Calculated properties

compound, space group, functional, effective LO phonon energy ħω_LO [meV]
orthorhombic CaNb₂O₄, Pbcm, r2SCAN meta-GGA, 57
monoclinic Tb₃Si₂S₈I, C2/c, r2SCAN meta-GGA, 25
tetragonal AgCuAl₂S₄, I4̄2m, r2SCAN meta-GGA, 51
rhombohedral Ca₂Pd₃O₈, R3̄m, r2SCAN meta-GGA, 64
Pb3O4, P42/mbc, r2SCAN meta-GGA, 42
Ca4MgTe5, R-3m, r2SCAN+rVV10 and r2SCAN, 28
2-manganese tetraphosphide, P1̄, r2SCAN meta-GGA, 50
LiSiBO4, I-4, r2SCAN meta-GGA, 108
CaLaAsSe, R3m, r2SCAN+rVV10 and r2SCAN, 27
trigonal Mo₃Se₂S₄, P3m1, r2SCAN+rVV10 and r2SCAN, 39
Pb3Zr2TiO9, Cm, r2SCAN meta-GGA, 56
trigonal CaMg₂AsP, P3m1, r2SCAN meta-GGA, 37
AgBiSeS, P63mc, r2SCAN+rVV10 and r2SCAN, 21
monoclinic GeSi₂As₃, C2/m, r2SCAN+rVV10 and r2SCAN, 32
orthorhombic indium titanate, Cmcm, r2SCAN meta-GGA, 69
Li2U3O7(PO4)2, I41/amd, r2SCAN meta-GGA, 61
monoclinic AgAsO₄, C2/c, r2SCAN meta-GGA, 66
rhombohedral BaSrS₂, R3̄m, r2SCAN+rVV10 and r2SCAN, 34
rhombohedral Ga₄AlSb₅, R3m, r2SCAN+rVV10 and r2SCAN, 30
rhombohedral MgHgO₂, R3̄m, r2SCAN meta-GGA, 67
rhombohedral calcium cyanamide, R3̄m, r2SCAN meta-GGA, 59
orthorhombic Sr₂ZnHfS₅, Cmc2₁, r2SCAN meta-GGA, 29
hexagonal WMoSe₃S, P6̄m2, r2SCAN+rVV10 and r2SCAN, 36
orthorhombic PrLuSe₃, Cmcm, r2SCAN+rVV10 and r2SCAN, 25